First-principles data

| compound | space group | system | method | remark | defect formation energy [eV] | measured |
|---|---|---|---|---|---|---|
| SnGe2Si3N8 | Pm | neutral N vacancy (site 8 of 8), 28-atom cell, from the pure elements | LDA | doubtful: it includes the strain energy of another functional's geometry | 5.8 | - |
| ordered Sn0.25Ge0.75O2 | Cmmm | neutral germanium vacancy (site 1 of 2), 24-atom cell, chemical potentials of the pure elements | PBE | doubtful: it includes the strain energy of another functional's geometry | 10.9 | - |
| ordered Sc0.8Al0.2N | C2/m | neutral scandium vacancy (site 1 of 2), 30-atom cell, chemical potentials of the pure elements | PBE | - | 8.9 | - |
| α-Ta | - | neutral vacancy, 32-atom cell, chemical potentials of the pure elements | PET-OMAD-S (machine-learned potential) | - | 3.0 | Ta (bcc, Im-3m): vacancy formation energy 2.8 eV |
| 3R-AlCuO2 | - | neutral copper antisite on the aluminum site, (0001) biaxial strain ε = +0.8%, 28-atom cell, relative to the pure elements | r²SCAN | doubtful: it includes the strain energy of another functional's geometry | 6.5 | - |
| CaPbTe2 (calcium lead telluride) | P4/mmm | neutral interstitial hydrogen, 32-atom cell, chemical potentials of the pure elements | PBE | doubtful | 1.4 | - |
| Ta2O5 (tantalum oxide) | Cmmm | neutral tantalum vacancy, O-rich limit, 28-atom supercell | SevenNet-l3i5 (machine-learned potential) | - | 3.1 | - |
| NbW3 intermetallic | Cmmm | neutral tungsten antisite on the niobium site, W-rich limit, 36-atom supercell | PBEsol | - | -0.2 | - |